Computed values

Within MACE-MPA-0 (machine-learned potential), LuNiP₂ (lutetium nickel phosphide) (space group P4/nmm) (remark: without LO-TO splitting) is found to have a highest phonon wavenumber at q = 0 (without LO–TO splitting) of 327 1/cm.
the Nb-Pd compound Nb₅Pd (space group P4/mmm) was studied in PET-OMAD-S (machine-learned potential) (remark: without LO-TO splitting), where its highest phonon wavenumber at q = 0 (without LO–TO splitting) equals 214 1/cm.
Within PBEsol, CoPtFe6 (space group P-6m2) (remark: not the ground state; without LO-TO splitting) is found to have a highest phonon wavenumber at q = 0 (without LO–TO splitting) of 299 1/cm.
Within PET-OMAD-S (machine-learned potential), Au₂GeSe₃ (space group Cc) (remark: without LO-TO splitting) is found to have a highest phonon wavenumber at q = 0 (without LO–TO splitting) of 274 1/cm.
Within PET-OMat-S (machine-learned potential), palladium monotelluride (PdTe) (space group Fm-3m) (+1.5% biaxial strain in the (001) plane) (remark: without LO-TO splitting) is found to have a highest phonon wavenumber at q = 0 (without LO–TO splitting) of 136 1/cm.
Within PET-MAD-S 1.6 (machine-learned potential), Ag₂ZnIn₂S₅ (silver zinc indium sulfide) (space group Cm) (remark: without LO-TO splitting) is found to have a highest phonon wavenumber at q = 0 (without LO–TO splitting) of 345 1/cm.
Within Tersoff (force field), GeSi₅ (space group P-3m1) (+1% uniaxial strain along [0001]) (remark: without LO-TO splitting) is found to have a highest phonon wavenumber at q = 0 (without LO–TO splitting) of 524 1/cm.
the W-Cr compound WCr₁₀ (space group C2/m) was studied in PBEsol (remark: without LO-TO splitting), where its highest phonon wavenumber at q = 0 (without LO–TO splitting) equals 355 1/cm.
Within PET-OMat-S (machine-learned potential), La₃Sc₂In₂N₇ (lanthanum scandium indium nitride) (space group I4/mmm) (remark: without LO-TO splitting) is found to have a highest phonon wavenumber at q = 0 (without LO–TO splitting) of 623 1/cm.
Within PBEsol, HgZnSeTe (space group R3m) (remark: without LO-TO splitting) is found to have a highest phonon wavenumber at q = 0 (without LO–TO splitting) of 206 1/cm.
the Fe-Pt-Pd-Ni compound Fe₅PtPdNi (space group Amm2) was studied in EAM (force field) (remark: without LO-TO splitting), where its highest phonon wavenumber at q = 0 (without LO–TO splitting) equals 264 1/cm.
Ag2ZnBr4 (space group Aem2) was studied in PET-MAD-S 1.6 (machine-learned potential) (remark: without LO-TO splitting), where its highest phonon wavenumber at q = 0 (without LO–TO splitting) equals 236 1/cm.
Within PBEsol, InAl₄As₄Sb (space group I-4m2) (remark: without LO-TO splitting) is found to have a highest phonon wavenumber at q = 0 (without LO–TO splitting) of 364 1/cm.
TiW₂CrN₂ (titanium tungsten chromium nitride) (space group P4mm) was studied in MACE-MPA-0 (machine-learned potential) (remark: without LO-TO splitting), where its highest phonon wavenumber at q = 0 (without LO–TO splitting) equals 554 1/cm.
the Ti-Cr-Nb compound TiCrNb₁₆ (space group C2/m) was studied in MACE-MPA-0 (machine-learned potential) (remark: without LO-TO splitting), where its highest phonon wavenumber at q = 0 (without LO–TO splitting) equals 197 1/cm.
the Mo-Co-Ni-Ru compound Mo₄Co₂NiRu (space group Pmm2) was studied in PBEsol (remark: without LO-TO splitting), where its highest phonon wavenumber at q = 0 (without LO–TO splitting) equals 260 1/cm.